{"formula": "bare Al(111)", "case": "surface Al atom (bonded to 2 Al, and to 2 O and Cl of the adsorbate; 1.2 Å above the adsorbate-free surface's top heavy atom) beside reacted MoO2Cl2 (split into ClMo (on Al), 2 × O (on Al) and Cl (on Al)), coverage 0.91 per nm²", "xc": "r2SCAN+rVV10", "remark": "other products may be lower", "Al-Al bond distance [angstrom]": 2.79, "surface–adsorbate Al–O bond length [angstrom]": 1.84, "surface–adsorbate Al–Cl bond length [angstrom]": 2.18}